Simulation summary

According to DFT-r2SCAN, ThNBr (thorium nitride bromide) in P4/nmm has a lattice constant a of 4.072 Å, a lattice constant c of 8.142 Å, a density of 8.021 g/cm³, a mean distance to the nearest neighbour of 2.676 Å and a mean distance from Br to its 13 nearest neighbours of 3.576 Å. In experiments on it, a = 4.11, c = 7.468 Å (PbFCl type).

According to DFT-r2SCAN, K₂LiSb in R3m (remark: doubtful: two programs disagree under PBEsol) has a lattice constant c of 17.02 Å.

According to DFT-PBEsol, BaAgGa₃ in I4̄m2 (remark: without LO-TO splitting) has a highest zone-center phonon frequency of 176 cm-1.

At the DFT-PBEsol level, MgHgS₂ in P3m1 (+1.5% uniaxial strain parallel to [11̄00]) shows a volume of 24.0 Å³/atom.

According to DFT-PBEsol, LiHfRhSn in F4̄3m has a mean electron effective mass of 2.56 m_e.

According to DFT-PBEsol, Sc₂CrN₃ in C2/m has a bulk modulus of 220 GPa.

According to PET-OMAD-S (machine-learned potential), BiCuSeO in P4/nmm (pressure: 12 GPa) has a volume of 15.1 Å³/atom.

According to DFT-r2SCAN, ZnO in P3m1 (+1.2% biaxial strain in the (0001) plane) has a lowest optical phonon at the zone centre (negative if imaginary) of 58.28 cm⁻¹.

At the PET-OMat-S (machine-learned potential) level, ScRhPdCu in Pmmm shows a bulk modulus of 144 GPa.

At the DFT-PBEsol level, MgRh₂ in Fd3̄m shows a Poisson's ratio (Hill average) of 0.329, a longitudinal speed of sound in a polycrystal of 5.603 km/s, a transverse speed of sound in a polycrystal of 2.832 km/s and an elastic Debye temperature of 378.0 K.

At the DFT-r2SCAN level, V2Nb3N5 in P-6m2 shows a formation energy of -1.28 eV/atom.

According to DFT-HSE06, Y2HfP3 in I4/mmm has a density of states within about 0.2 eV of the Fermi level of 0.215 states/eV per atom.

According to DFT-HSE06, Cs₂PtCl₂Br₂ in Pmm2 (remark: doubtful) has a mean electron effective mass of 0.96 m_e.

At the DFT-PBEsol level, SrCu2Ag3 in R3m (remark: doubtful: the cell and its end members may not have kept one structure) shows an energy of mixing from SrAg5 and SrCu5 in the F-43m structure of 86.90 meV/atom.

According to DFT (LDA), MgPtAgIn in F4̄3m has a density of states within about 0.2 eV of the Fermi level of 0.284 states/eV per atom and a mean Fermi velocity of 11.79 10⁵ m/s.

According to SevenNet-0 (machine-learned potential), LaY2HfO in P4/mmm (remark: doubtful: it relaxed to a cell whose proportions differ from the given one's by over 8%) has a formation energy of -1.03 eV/atom.

According to DFT-r2SCAN, BAl₂N₃ in Cc has a lowest optical phonon at the zone centre (negative if imaginary) of 258.4 cm⁻¹, a mean electronic relative permittivity of 4.483 and a long-wavelength refractive index (mean over directions) of 2.117.

According to DFT-PBEsol, SnBiF₅ in C2/c has a lowest optical phonon at the zone centre (negative if imaginary) of -26.38 cm⁻¹, a mean electronic relative permittivity of 3.112 and a long-wavelength refractive index (mean over directions) of 1.764.

At the r²SCAN+SOC level, La₅ScIn₂N₂ in I4/mmm shows a density of states within about 0.4 eV of the Fermi level of 0.504 states/eV per atom.

At the r²SCAN+rVV10 level, W₂TiSe₄Te₂ in P3m1 shows a computed band gap of 0.00 eV.

According to GFN1-xTB (tight binding), ZrSi₃C₄ in Amm2 has a lowest optical phonon at the zone centre (negative if imaginary) of 115.4 cm⁻¹.

According to optB88-vdW, Sr2IrPtGe6 in Amm2 has a density of states within about 0.4 eV of the Fermi level of 0.341 states/eV per atom and a highest zone-centre vibration of the computed cell of 230.7 cm⁻¹.

At the SCAN level, NbTaAl2 in Cmmm shows a density of states within about 0.2 eV of the Fermi level of 0.437 states/eV per atom and a mean Fermi velocity of 5.228 10⁵ m/s.

At the DFT-r2SCAN level, MgCdZn₂S₄ in Cm (+2.4% biaxial (001) strain at constant perpendicular cell length) shows an energy relative to the unstrained cell of 11.29 meV/atom and a mean in-plane stress, positive in tension of 3.305 GPa.